A (010) slab of YbPtGe (space group No. 62) (4.4 Å slab) was studied in HSE06 hybrid DFT (remark: doubtful: it includes the strain energy of another functional's geometry), where its surface energy per unit area equals 1.0 J/m².